Calculated properties

Task: estimate the rev-vdW-DF2 result for the reaction MoOCl3* → MoOCl2* + Cl* on Mo(110) precovered with 10.7 O per nm² (1.12 nm² cell) (remark: this method missed its lab check on clean surfaces' barriers; the layer rearranges into a higher form than its reference, and a lower one may exist; an adsorbed state may be short-lived; it may split as it lands; a ligand has nearly left the adsorbed molecule; the layer has a lower arrangement that the search missed).
Answer: activation barrier from the adsorbed reactant 0.39 eV

Task: estimate the r²SCAN+rVV10//rev-vdW-DF2 result for the reaction Ir(CH2CHCH2)(CO)3(g) + 1/3 NH3(g) → Ir(s) + 3/2 C2H2(g) + 3 CO(g) + 3/2 H2(g) + 1/6 N2(g) (remark: this method missed its lab check, putting depositions too far uphill).
Answer: electronic reaction energy 6.01 eV, reaction free energy with each gas at 1 bar (200 °C) 2.24 eV, reaction free energy with each gas at 1 bar (300 °C) 1.57 eV and reaction free energy with each gas at 1 bar (400 °C) 0.90 eV

Q: What does r²SCAN give for a Zn atom (bonded to 4 O; 2.10 Å from the defect) at an O vacancy holding one H (charge +1; as H on metal; the missing O was bonded to 1 Ga and 2 Zn; nearest metals Ga at 1.7 Å, Zn at 2.0 Å, Zn at 2.1 Å, Ga at 3.0 Å and Zn at 3.4 Å) in non-crystalline Ga-Zn oxide of metal composition Ga:Zn = 1:2 (remark: not checked against measurements; a learned potential made the glass; without the cell's charged background, about 0.2 eV higher per unit of positive charge; with the core hole its sign may differ)?
A: The initial-state Zn 1s binding-energy shift (relative to its element's mean in the defect-free film) is 0.81 eV and the initial-state Zn 1s binding-energy shift (relative to the same atom without the defect) is 0.83 eV.

Q: What does BEEF-vdW on rev-vdW-DF2 geometries give for an ordered monolayer of the phosphonic acid C11H26NO3P (R-PO(OH)2 → RPO3H* + ½ H2, R = 11-aminoundecyl) on Pt(111) (clean surface) (remark: this kind of calculation missed its lab check; at one density or more, includes a rearrangement of the surface)?
A: The packing density with the lowest energy per molecule (out of 3.75, 4.28 and 5) is 4.28 molecules/nm².

Q: What does HSE06//r²SCAN+rVV10 give for the removal of one surface atom as NH3(g) on β-Si₃N₄(0001) precovered with 6.0 F nm⁻² and 6.0 NH nm⁻², with a further 5.3 HF nm⁻² adsorbed (surface unit cell of 1.50 nm²) (remark: not checked against measurements; a rebuilt layer, which a real surface needn't reach; an upper bound)?
A: The removal energy (at the easiest site found, with any ligands taken from the surface) is 0.60 eV.

Q: What does r²SCAN with semicore states give for an O atom (bonded to 3 In and 1 Zn at 2.11 to 2.25 Å) in amorphous InGaZnO_x (In/Ga/Zn molar ratio 3/2/1) (pristine structure from quench run 7) (remark: such values missed their lab check; a learned potential made the glass)?
A: The quadrupole coupling C_Q of ¹⁷O is 2.89 MHz.

Q: What does BEEF-vdW on rev-vdW-DF2 geometries give for an ordered monolayer of the phosphonic acid C6H6F9O3P (R-PO(OH)2 → RPO3H* + H*, R = 1H,1H,2H,2H-perfluorohexyl, H* on a surface anion) on clean anatase TiO₂(101) surface (surface density 2.58 molecules per nm², 1 in each cell) (remark: this kind of calculation missed its lab check; such changes were mostly too negative)?
A: The change in work function on coating (the step in the vacuum level, with no band bending) is 0.05 eV.

Q: What does GGA-PBEsol give for Rh(Cr) Σ11 (113)/[11̄0] symmetric tilt grain boundary, fcc Rh host with Cr at the boundary (1 solute atom per 0.84 nm²) (remark: only its sign in r2SCAN was checked against measurements)?
A: The Rice-Wang change in the work of separation per solute atom (negative if embrittling) (solute left where the cleavage finds it) is 0.43 eV.

Task: estimate the r²SCAN+rVV10 on rev-vdW-DF2 geometries result for an ordered monolayer of the amine C4H11N (R-NH2 → RNH2*, R = butyl) on Cu(110) (clean surface) (surface density 4.46 molecules per nm², 2 in each cell) (remark: not checked against measurements).
Answer: work function of the uncoated surface 4.55 eV

Task: estimate the ωB97X-D3(BJ) result for gaseous Nb(SiMe3)Cl4 (name: tetrachloro(trimethylsilyl)niobium).
Answer: Hirshfeld charge on the Nb atom 0.61 e, Hirshfeld charge on the trimethylsilyl ligand 0.03 e, least positive Hirshfeld charge on one Cl atom -0.16 e and most positive Hirshfeld charge on one Cl atom -0.15 e

Task: estimate the LAK ΔSCF on r²SCAN geometries result for an O atom (of a hydroxyl; neighbours Zn at 2.10 Å (which has 3 O), In at 2.30 Å (6 O), In at 2.36 Å (6 O); H at 0.981 Å; 0.98 Å from the defect) at interstitial H (charge -1; as a hydroxyl; nearest metals In at 2.6 Å, Zn at 2.8 Å, In at 2.8 Å, In at 2.9 Å and In at 3.0 Å) in amorphous InGaZnO_x (In/Ga/Zn molar ratio 3/1/1) (remark: a learned potential made the glass; it may ionize in a larger cell; metals trap two of the electrons, and in HSE06 such forms are almost never as stable as charge +1; includes a lasting rearrangement of the glass; without the cell's charged background, about 0.2 eV higher per unit of positive charge).
Answer: core-level O 1s binding-energy shift (relative to its element's mean in the defect-free film) 1.11 eV

Q: What does r²SCAN give for Mg incorporated on the La sublattice in bixbyite La₂O₃ (at the 8a Wyckoff position with 6 O nearest neighbours, average distance 2.45 Å)?
A: The Bader charge of the Mg atom (defect charge +2) is 1.76 e, the Bader charge of the Mg atom (defect charge +1) is 1.76 e and the Bader charge of the Mg atom (defect charge -1) is 1.76 e.

Q: What does r²SCAN on HSE06 geometries give for a complex of P incorporated on the Si sublattice and P incorporated on the Si sublattice in hafnon (HfSiO₄) (charge +1, spin 1/2, about C1 symmetry, nucleus: O with 1 P at 1.61 Å and 2 Hf at 2.23 to 2.28 Å, 1.61 Å from the atom with the most spin) (remark: this charge is never the stable one; in a test radical the isotropic part was over 25% off the all-electron value)?
A: The isotropic ¹⁷O hyperfine coupling a is -17.9 MHz and the axial ¹⁷O hyperfine coupling b (A∥ = a + 2b) is -3.74 MHz.

Q: What does HSE give for a complex of a Si vacancy and Zr incorporated on the Si sublattice in α-quartz SiO₂ [P3₂21] (net spin moment: 0 μB for charge -2, 1 μB for charge -3, metastable defect configuration for charge -2) (remark: it has rearranged away from the named sites; the same atoms are lower as another defect; a lower electronic state was found; one charge is never the lowest (negative U); an unsure charge correction; such values missed their lab check)?
A: The relaxation energy (charge -2, from the geometry of charge -3) is 2.61 eV and the relaxation energy (charge -3, from the geometry of charge -2) is 4.41 eV.

Q: What does r²SCAN give for H interstitial in amorphous In-Ga-O (In:Ga = 1:1) (simulation cell of 180 atoms, sample ID 4, Fermi level at the conduction band bottom, energies vs. ½H₂) (remark: a learned potential made the glass; the activation energy is too high, to judge by measurements)?
A: The lowest formation energy plus long-range migration barrier (charge +1) is 0.01 eV.

Q: What does rev-vdW-DF2 with HSE06 band edges give for N incorporated on the S sublattice in stibnite Sb₂S₃ [Pnma] (Wyckoff position 4c, 3-fold coordinated by Sb, mean distance 2.75 Å, elemental reservoirs) (remark: a lower state may be missing; not checked against measurements)?
A: The formation energy with Fermi level in mid gap is 1.99 eV and the most stable charge with Fermi level in mid gap is -1 e.

Q: What does harmonic transition-state theory on rev-vdW-DF2 give for the surface step RuCl₂* + H* → RuCl* + HCl* on the Al/Ru-terminated (110) face of RuAl (remark: this method missed its lab check on barriers; the barrier may be too low, as DFT didn't follow the whole path; the saddle is mainly another motion than the bond's breaking)?
A: The log10 of the forward rate constant in s⁻¹ (200 °C, per site at unit coverages) is -8.1, the log10 of the forward rate constant in s⁻¹ (300 °C, per site at unit coverages) is -4.1, the log10 of the forward rate constant in s⁻¹ (400 °C, per site at unit coverages) is -1.4 and the log10 of the backward rate constant in s⁻¹ (300 °C, per site at unit coverages) is 6.6.

Q: What does a collision-limit estimate on PBE0-D3(BJ) give for the gas-phase reaction LaCp2(iPr) → LaCp2 + iPr (remark: not checked against measurements)?
A: The log10 of an upper bound on the high-pressure rate constant in s⁻¹ (200 °C) is -3.4, the log10 of an upper bound on the high-pressure rate constant in s⁻¹ (300 °C) is 0.8 and the log10 of an upper bound on the high-pressure rate constant in s⁻¹ (400 °C) is 3.8.

Task: estimate the LAK on r²SCAN geometries result for an In atom (bonded to 6 O; 3.98 Å from the defect) at an O vacancy (charge 0; the missing O was bonded to 4 Zn; nearest metals Zn at 1.6 Å, Zn at 1.6 Å, Zn at 1.7 Å, Zn at 2.1 Å and Ga at 3.5 Å) in amorphous InGaZnO_x (In/Ga/Zn molar ratio 5/1/6) (remark: such values missed their lab check, which had only other elements; a learned potential made the glass).
Answer: quadrupole coupling C_Q of ¹¹⁵In 224 MHz

Q: What does r²SCAN ΔSCF on r²SCAN+rVV10 geometries give for an Al atom (in C4H10AlO; bonded to O and C, and to 2 Ge of the surface) of the adsorbed product of the step AlMe2(OiPr) → AlMe(OiPr)* + Me* on bare (100)-oriented germanium surface with asymmetric dimers in a primitive (2×2) pattern (surface coverage 0.78 nm⁻²) (remark: not checked against measurements; the product may have lower forms)?
A: The core-level Al 2p3/2 binding-energy shift (relative to Al bonded to O and 2 C in gaseous AlMe2(OiPr)) is -0.75 eV, the initial-state part of the Al 2p3/2 shift (relative to Al bonded to O and 2 C in gaseous AlMe2(OiPr)) is 2.03 eV and the final-state (screening) part of the Al 2p3/2 shift (relative to Al bonded to O and 2 C in gaseous AlMe2(OiPr)) is -2.78 eV.

Task: estimate the PBEsol ΔSCF on r²SCAN+rVV10 geometries result for a surface O atom (bonded to Hf, and to Si of the adsorbate; accepting an H bond from O; 1.1 Å below the adsorbate-free surface's top heavy atom) beside reacted SiMeCl3 (split into CH3Cl2Si (on O) and Cl (on Hf)) on am-HfO₂ with a surface OH concentration of 6.7 per nm² (surface coverage 0.84 nm⁻²) (remark: its lab check passed, but had no case like this; one small patch, and a learned potential made the glass; other products may be lower).
Answer: core-level O 1s binding energy (from the vacuum level of the adsorbate-free surface, calibrated to one measured line) 536.01 eV and core-level O 1s binding-energy shift (relative to the substrate's own line) 1.49 eV

Task: estimate the HISS result for a substitutional Sb at the Ge dangling-bond position (2 Ge + 1 O back bonds) near Al₂O₃/Ge(001) (distance from interface 1 0.8 Å, within Ge, upper (001) face adjoining Al₂O₃) (remark: one site in one model; shallow levels aren't counted).
Answer: stable charge with the Fermi level at the VBM of Ge 0.00 e and stable charge with the Fermi level at the CBM of Ge -1 e

Q: What does rev-vdW-DF2 give for Rh substituting for one Si atom in the top layer of Si/Ti-terminated Ti₅Si₃(0001)?
A: The height of Rh above the clean surface's top atoms is -0.02 Å, the displacement of Rh from the lattice site is 0.07 Å, the distance from Rh to the nearest Ti is 2.47 Å, the Bader charge of Rh is -1.39 e and the largest displacement of a host atom is 0.33 Å.

Task: estimate the r²SCAN result for Pb incorporated on the In sublattice in ordered In₀.₅Al₀.₅P [P4̄m2].
Answer: Bader charge of the Pb atom (defect charge +1) 0.76 e, Bader charge of the Pb atom (defect charge 0) 0.71 e and Bader charge of the Pb atom (defect charge -1) 0.67 e